Calculations on In2TiTa2Se6 (#12) with r2SCAN+rVV10 yield an average atomic basin volume of indium from Bader analysis of 30.5 Å^3, an average atomic basin volume of titanium from Bader analysis of 9.8 Å^3, an average atomic basin volume of tantalum from Bader analysis of 14.1 Å^3 and an average atomic basin volume of selenium from Bader analysis of 28.4 Å^3. With r2SCAN+U, we obtain for NaPuMo2O8 (#82) an average atomic basin volume of sodium from Bader analysis of 8.3 Å^3, an average atomic basin volume of plutonium from Bader analysis of 17.4 Å^3, an average atomic basin volume of molybdenum from Bader analysis of 9.7 Å^3 and an average atomic basin volume of oxygen from Bader analysis of 14.3 Å^3. With r2SCAN+U, we obtain for FeGeF4 (#31) an average atomic basin volume of iron from Bader analysis of 10.9 Å^3, an average atomic basin volume of germanium from Bader analysis of 17.9 Å^3 and an average atomic basin volume of fluorine from Bader analysis of 14.5 Å^3. Calculations on Nb3V2Mo3 (#71) with DFT (r2SCAN) yield an average atomic basin volume of niobium from Bader analysis of 15.5 Å^3, an average atomic basin volume of vanadium from Bader analysis of 12.6 Å^3 and an average atomic basin volume of molybdenum from Bader analysis of 18.5 Å^3. With DFT (r2SCAN), we obtain for La2IrPd (#11) an average atomic basin volume of lanthanum from Bader analysis of 22.2 Å^3, an average atomic basin volume of iridium from Bader analysis of 28.7 Å^3 and an average atomic basin volume of palladium from Bader analysis of 25.9 Å^3. Calculations on Ag6CoF12 (#2) with r2SCAN+U yield an average atomic basin volume of silver from Bader analysis of 17.4 Å^3, an average atomic basin volume of cobalt from Bader analysis of 7.3 Å^3 and an average atomic basin volume of fluorine from Bader analysis of 13.3 Å^3. Calculations on Ti4AlC2Se (#187) with DFT (r2SCAN) yield an average atomic basin volume of titanium from Bader analysis of 9.6 Å^3, an average atomic basin volume of aluminum from Bader analysis of 23.5 Å^3, an average atomic basin volume of carbon from Bader analysis of 13.6 Å^3 and an average atomic basin volume of selenium from Bader analysis of 20.4 Å^3. With DFT (r2SCAN), we obtain for Ta6RuRh (#139) an average atomic basin volume of tantalum from Bader analysis of 16.1 Å^3, an average atomic basin volume of ruthenium from Bader analysis of 19.2 Å^3 and an average atomic basin volume of rhodium from Bader analysis of 18.8 Å^3. With DFT (r2SCAN), we obtain for La4GaSn3 (#25) an average atomic basin volume of lanthanum from Bader analysis of 27.0 Å^3, an average atomic basin volume of gallium from Bader analysis of 31.0 Å^3 and an average atomic basin volume of tin from Bader analysis of 37.1 Å^3. With DFT (r2SCAN), we obtain for Ca2ZnIn3 (Pmm2) an average atomic basin volume of calcium from Bader analysis of 15.2 Å^3, an average atomic basin volume of zinc from Bader analysis of 24.7 Å^3 and an average atomic basin volume of indium from Bader analysis of 32.5 Å^3. With DFT (r2SCAN), we obtain for lithium superoxide (#61) an average atomic basin volume of lithium from Bader analysis of 3.1 Å^3 and an average atomic basin volume of oxygen from Bader analysis of 12.5 Å^3. With DFT (r2SCAN), we obtain for Ti2CrIn (#123) an average atomic basin volume of titanium from Bader analysis of 12.1 Å^3, an average atomic basin volume of chromium from Bader analysis of 17.7 Å^3 and an average atomic basin volume of indium from Bader analysis of 24.1 Å^3. Calculations on HfZr2Pd4P4 (#6) with DFT (r2SCAN) yield an average atomic basin volume of hafnium from Bader analysis of 13.1 Å^3, an average atomic basin volume of zirconium from Bader analysis of 13.3 Å^3, an average atomic basin volume of palladium from Bader analysis of 17.4 Å^3 and an average atomic basin volume of phosphorus from Bader analysis of 18.9 Å^3. With DFT (r2SCAN), we obtain for magnesium ditantalate (#60) an average atomic basin volume of magnesium from Bader analysis of 4.7 Å^3, an average atomic basin volume of tantalum from Bader analysis of 9.3 Å^3 and an average atomic basin volume of oxygen from Bader analysis of 13.1 Å^3. Calculations on NpI3 (Cmcm) with r2SCAN+rVV10 yield an average atomic basin volume of neptunium from Bader analysis of 22.8 Å^3 and an average atomic basin volume of iodine from Bader analysis of 42.8 Å^3. With DFT (r2SCAN), we obtain for ScCrMn (#38) an average atomic basin volume of scandium from Bader analysis of 12.6 Å^3, an average atomic basin volume of chromium from Bader analysis of 19.9 Å^3 and an average atomic basin volume of manganese from Bader analysis of 20.2 Å^3. Calculations on Sr2Ag12Al5 (R-3m) with DFT (r2SCAN) yield an average atomic basin volume of strontium from Bader analysis of 19.4 Å^3, an average atomic basin volume of silver from Bader analysis of 21.6 Å^3 and an average atomic basin volume of aluminum from Bader analysis of 13.4 Å^3. With DFT (r2SCAN), we obtain for LiScTl2 (#123) an average atomic basin volume of lithium from Bader analysis of 4.0 Å^3, an average atomic basin volume of scandium from Bader analysis of 13.0 Å^3 and an average atomic basin volume of thallium from Bader analysis of 35.4 Å^3. With DFT (r2SCAN), we obtain for LaCo2BP (#107) an average atomic basin volume of lanthanum from Bader analysis of 20.6 Å^3, an average atomic basin volume of cobalt from Bader analysis of 11.5 Å^3, an average atomic basin volume of boron from Bader analysis of 11.3 Å^3 and an average atomic basin volume of phosphorus from Bader analysis of 17.6 Å^3. With r2SCAN+rVV10, we obtain for CsCuScTe3 (#11) an average atomic basin volume of cesium from Bader analysis of 38.4 Å^3, an average atomic basin volume of copper from Bader analysis of 15.0 Å^3, an average atomic basin volume of scandium from Bader analysis of 11.6 Å^3 and an average atomic basin volume of tellurium from Bader analysis of 42.7 Å^3. With r2SCAN+rVV10, we obtain for CaLaY2As4 (#10) an average atomic basin volume of calcium from Bader analysis of 14.2 Å^3, an average atomic basin volume of lanthanum from Bader analysis of 22.3 Å^3, an average atomic basin volume of yttrium from Bader analysis of 15.8 Å^3 and an average atomic basin volume of arsenic from Bader analysis of 35.4 Å^3. Calculations on Fr2LiLuCl6 (#225) with r2SCAN+rVV10 yield an average atomic basin volume of francium from Bader analysis of 38.9 Å^3, an average atomic basin volume of lithium from Bader analysis of 3.9 Å^3, an average atomic basin volume of lutetium from Bader analysis of 13.1 Å^3 and an average atomic basin volume of chlorine from Bader analysis of 31.0 Å^3. Calculations on LaMgZn2 (#194) with DFT (r2SCAN) yield an average atomic basin volume of lanthanum from Bader analysis of 24.6 Å^3, an average atomic basin volume of magnesium from Bader analysis of 10.0 Å^3 and an average atomic basin volume of zinc from Bader analysis of 27.6 Å^3. Calculations on SrIrO4 (#36) with DFT (r2SCAN) yield an average atomic basin volume of strontium from Bader analysis of 16.1 Å^3, an average atomic basin volume of iridium from Bader analysis of 10.8 Å^3 and an average atomic basin volume of oxygen from Bader analysis of 13.1 Å^3.